DFT results

formula, space group, system, method, minimum Te–Ge interatomic distance in charge state 0 [Å], displacement of Te from the lattice site in charge state 0 [Å]
ordered GeSe0.25S0.75, P-1, "Te at the S position (Te_S), atomically ordered alloy, substitution at the 2i Wyckoff site, 3 neighbouring Ge atoms, average site–Ge distance 2.43 Å", DD-RSH-CAM, 2.71, 0.21